Calculated properties

Compound & Space group & Case & Theory & Remark & Result \\
\hline
(11-20)-oriented Ag1 In1 surface & #156 & t$_{film}$ = 4.7 Å & DFT (LDA) & doubtful: it includes the strain energy of another functional's geometry & surface formation energy 0.8 J/m² \\
(0 1 0)-oriented Ge2 S1 Te1 surface & #8 & t$_{film}$ = 8.1 Å & DFT-PBE & - & electron affinity 4.0 eV \\
Mo1 W7 & #115 & - & DFT-PBE & - & average DOS within approximately ±0.4 eV of the Fermi level 0.469 states/eV per atom \\
(0001)-oriented Hf3 Sc1 surface & #194 & t$_{film}$ = 10.1 Å & revPBE & - & average DOS within approximately ±0.2 eV of the Fermi level 1.328 states/eV per atom \\
S1 Se1 Te2 Zn4 & #8 & - & DFT-PBE & - & hole effective mass (harmonic mean over directions) 0.210 mₑ; arithmetic mean of the Voigt and Reuss shear moduli 25.62 GPa; Young's modulus E in the Hill approximation 65.88 GPa \\
Nb4Zn2AgAl6Si3 & Pmm2 & - & DFT-PBE & - & formation energy per atom -0.3 eV atom⁻¹ \\
Ba1 Ca1 O8 Pt3 & #160 & - & DFT-PBE & - & average volume per atom 15 Å^3/atom \\
Ca1 Sb2 Zn2 & #164 & V$_{Ca}^{×}$, vs. pure elements, 30 atoms/cell & DFT-PBE & - & ΔE$_f$ 2.8 eV \\
CaZnF4 & C2/c & neutral Cu interstitial, 24-atom cell & hybrid DFT (HSE06) & - & calculated HOMO-LUMO gap 1.040 eV; net spin magnetic moment per cell 0.999 μ_B; largest local spin magnetic moment μ$_{spin}$ 0.206 μ_B \\
(11-20)-oriented Al2 As1 P1 surface & #156 & t$_{film}$ = 11.8 Å & hybrid DFT (HSE06) & - & electron affinity 3.7 eV \\
Hf2Ta3C5 & Immm & - & DFT (r2SCAN) & - & average volume per atom 12 Å^3/atom \\
(0001)-oriented α-quartz-type BeF$_2$ surface & - & t$_{film}$ = 8.7 Å & r2SCAN+rVV10 & doubtful: it includes the strain energy of another functional's geometry & surface formation energy 1.0 J/m² \\
beta-Ag2Te & P21/c & neutral Ag vacancy (10-fold site), 24-atom cell, Ag-rich & optB88-vdW & doubtful: it includes the strain energy of another functional's geometry & ΔE$_f$ 0.1 eV \\
Ni1 Si4 Ti1 & #166 & V$_{Si}^{×}$ (7-fold site), vs. pure elements, 24 atoms/cell & LAK & doubtful: it includes the strain energy of another functional's geometry & ΔE$_f$ 1.4 eV \\
Al1 O6 Sc3 & #146 & - & MACE-MPA-0 (machine-learned potential) & - & arithmetic mean of the Voigt and Reuss shear moduli 89.80 GPa; Young's modulus E in the Hill approximation 230.6 GPa; max. Γ phonon freq. (computed cell) 641.7 cm^-1; energy relative to the composition-weighted average of Sc$_2$O$_3$ and Al$_2$O$_3$ in their R-3c forms 35.21 meV per atom; Poisson's ratio ν$_H$ in the Hill approximation 0.284; speed of sound (longitudinal, polycrystalline) 8.767 km s⁻¹ \\
HfTiN2 & P4/mmm & - & DFT (r2SCAN) & - & cell length a 3.112 Å; c-axis lattice parameter 4.393 Å \\